Calculated properties

Calculations on sulfur trapped by the silicon vacancy in WSi2 [I4/mmm] with DFT (r2SCAN) (remark: not checked against measurements) yield a base-10 logarithm of the number of vacancies per host atom needed to bind half of the sulfur atoms at 100 °C of -95.4, a base-10 logarithm of the number of vacancies per host atom needed to bind half of the sulfur atoms at 400 °C of -53.0 and a base-10 logarithm of the number of vacancies per host atom needed to bind half of the sulfur atoms at 800 °C of -33.4.